Simulation summary

Mn2AsO6 (P321, #150) by r2SCAN+U → manganese 3d occupation number per atom 4.8, centroid of the occupied Mn 3d PDOS (EF = 0) -4.56 eV, arsenic 4s occupation number per atom 0.6, centroid of the occupied As 4s PDOS (EF = 0) -10.56 eV, arsenic 4p occupation number per atom 1.1, centroid of the occupied As 4p PDOS (EF = 0) -6.78 eV
NaNdP2S6 (P-1, #2) by r²SCAN → neodymium 5d occupation number per atom 1.7, phosphorus 3p occupation number per atom 2.9, sulfur 3p occupation number per atom 4.6, occupied S 3p band center relative to the valence band maximum -2.10 eV
Yb2SnGe2 (P4/mbm, #127) by r²SCAN → tin 5p occupation number per atom 2.4, centroid of the occupied Sn 5p PDOS (EF = 0) -2.99 eV, germanium 4s occupation number per atom 1.3, centroid of the occupied Ge 4s PDOS (EF = 0) -8.58 eV, germanium 4p occupation number per atom 2.8, centroid of the occupied Ge 4p PDOS (EF = 0) -2.78 eV
LuBiO4 (I41/a, #88) by r²SCAN → bismuth 6p occupation number per atom 1.1, occupied Bi 6p band center relative to the valence band maximum -3.79 eV, oxygen 2p occupation number per atom 4.9, occupied O 2p band center relative to the valence band maximum -1.96 eV